DFT results

TiSi2O6 (C222), C222 order with 33% unlike pairs by HSE06 hybrid DFT (remark: doubtful: it includes the strain energy of another functional's geometry) -> energy relative to the C222 order with 67% unlike pairs 14.59 meV/atom